Calculated properties

We ran r²SCAN on the (001) facet of cubic V4AlSe8 (F-43m) (15.1-Å-thick slab) and found that its net magnetic moment is 0.54 μB per atom.